Computed values

- V4CrMn in P4/mmm, (110) surface, 8.1 Å film: r²SCAN N(E) within ~0.2 eV of EF 0.983 states/eV per atom
- PtTa in P4/mmm, no. 123, (101) surface, slab thickness = 9.2 Å: PBEsol N(E) within ~0.2 eV of EF 0.752 states/eV per atom
- Ti3Sb in Pm-3m, no. 221: rMS-RPBEl N(E) within ~0.2 eV of EF 1.376 states/eV per atom, average electron speed at the Fermi level 2.355 10⁵ m/s
- Ti8Si in I4/mmm, no. 139, (100) surface, slab thickness = 17.2 Å: N12 N(E) within ~0.2 eV of EF 1.331 states/eV per atom
- In2Hf in Cmmm, no. 65, (010) surface, slab thickness = 20.2 Å: r2SCAN+SOC N(E) within ~0.2 eV of EF 0.339 states/eV per atom
- Ni3Ga2Al in P4/mmm, (110) surface, 8.1 Å film: HSE12 N(E) within ~0.2 eV of EF 0.310 states/eV per atom
- GaAg2Ca4 in R-3m, no. 166, (10-11) surface, slab thickness = 8.8 Å: optPBE-vdW N(E) within ~0.2 eV of EF 0.580 states/eV per atom
- TiPdP in Pnma, (001) surface, 10.9 Å film: MS-B86bl N(E) within ~0.2 eV of EF 0.815 states/eV per atom
- BiPd3 in Pmma, no. 51, (100) surface, slab thickness = 7.0 Å: r²SCAN N(E) within ~0.2 eV of EF 0.546 states/eV per atom
- Al6ZnAg3 in P-3m1, no. 164: HSE03 N(E) within ~0.2 eV of EF 0.244 states/eV per atom
- FeCoAl2 in Fm-3m, (110) surface, 4.0 Å film: PBEsol+SOC N(E) within ~0.2 eV of EF 1.104 states/eV per atom, maximum local spin moment 2.038 Bohr magnetons, maximum absolute local orbital moment 0.083 Bohr magnetons
- BiIn2Au2 in Cmc21, no. 36, (100) surface, slab thickness = 8.6 Å: PBEsol N(E) within ~0.2 eV of EF 0.374 states/eV per atom
- Ni3Si in Pm-3m: LDA N(E) within ~0.2 eV of EF 0.546 states/eV per atom, average electron speed at the Fermi level 1.498 10⁵ m/s
- Sn3GaPt2Ca2 in Cm, no. 8, (010) surface, slab thickness = 10.9 Å: HSE06 N(E) within ~0.2 eV of EF 0.271 states/eV per atom
- NbScC2 in P63/mmc, no. 194, (11-20) surface, slab thickness = 6.4 Å: r2SCAN+rVV10 N(E) within ~0.2 eV of EF 0.281 states/eV per atom
- Fe4Ni3 in R3m, (11-20) surface, 6.2 Å film: LDA N(E) within ~0.2 eV of EF 1.086 states/eV per atom, spin polarisation near the Fermi level -64.65 %, maximum local spin moment 3.073 Bohr magnetons